{"formula": "stishovite (SiO₂)", "sg": "P4₂/mnm", "case": "(100) surface, 8.4 Å thick layer", "experimental value": "SiO2 (phase not stated): electron affinity = 0.9 eV", "xc": "r2SCAN", "electron affinity χ [eV]": 3.5}